HSE06 on r2SCAN geometries predicts that GaAlAs2:O (P-4m2, 6.25% of As sites, [O] = 1.4×10²¹ cm⁻³) (ordered alloy, periodic array of neutral dopants, at the undoped r2SCAN lattice, site symmetry mm2, no spin-orbit coupling) (remark: not checked against measurements; another form is close in energy, and other methods may prefer it; the conduction band edge is ill-defined) has a shift on doping of the fourth-lowest level into which the conduction band edge splits (majority spin) of 0.548 eV and a spectral weight of the fourth-lowest level into which the conduction band edge splits (majority spin) of 22 %.
r2SCAN molecular dynamics predicts that the recoil ejection of Ru from the surface of uncovered RuAl(110) substrate (kick along the outward normal to the Ru atom, which has 4 Ru-Ru and 6 Ru-Al bonds to the surface and is outermost, 1.00 nm² cell at 0 K, one trajectory after a recoil of 7.863 eV) has a max. Ru restoring force of 2.69 eV/Å, a displacement of Ru along the outward surface normal at the maximum restoring force of 1.18 Å, a trajectory angle to the surface normal upon detachment of the ruthenium of 0 deg, a surface-parallel component of the Ru kinetic energy at escape of 0.00 eV, an Ek(slab) when the Ru gets clear of the surface of 0.38 eV and a maximum atomic displacement in the slab as the Ru atom clears the surface of 0.16 Å.
r2SCAN on HSE06 geometries gives a sulfur–vacancy defect pair (S_{N}–V_{Al}) in AlN (charge +1, spin 3/2, about Cs symmetry, nucleus: N with 4 Al at 1.89 Å, 2.87 Å from the atom with the most spin, mean of 2 alike) (remark: the ground state is unsure; in a test radical the isotropic part was over 25% off the all-electron value) an isotropic hyperfine parameter A_iso of ¹⁴N of 1.71 MHz and a nitrogen-14 anisotropic hyperfine parameter (A∥ − a)/2 of 0.87 MHz.
r2SCAN+rVV10 predicts that an In atom (in CH3In; bonded to C, and to Si and Ge of the surface) of reacted InMe3 (split into CH3In (on Ge and Si), CH3 (on Ge) and CH3 (on Si)) on bare Si0.5Ge0.5(100), with buckled dimers (p(2×2)) (coverage 0.82 per nm²) (remark: one random arrangement of the alloy; other products may be lower) has a bonded In–C distance of 2.17 Å, an In–Si bond length to the surface of 2.63 Å, an In–Ge bond length to the surface of 2.70 Å and a height above the topmost non-hydrogen atom of the adsorbate-free surface of 1.2 Å.